Calculations on Co6CuAg (Pmm2) (at 7.5 GPa) with HSE (remark: doubtful: the cells may be in different spin or electronic states, so their differences needn't come from the stated change) yield a density of states within about 0.2 eV of the Fermi level of 0.282 states/eV per atom, a spin polarisation near the Fermi level of -23.36 % and a largest spin moment on one atom of 2.147 μB.